Simulation summary

PtCuAl (space group I4mm), at 3 GPa / PBEsol / volume per atom: 13.2 A^3/atom
Sn3C2Ge (space group P3m1) / PBEsol / volume per atom: 19.5 A^3/atom
VNbO4 (space group Cmmm), under biaxial strain of +2% in the (100) plane / AM05 / magnetization M: 0.33 Bohr magnetons per atom
anti-CdI2-type Ti2O (space group P-3m1), under biaxial strain of +1% in the (0001) plane / GFN1-xTB (tight binding) / volume per atom: 12.7 A^3/atom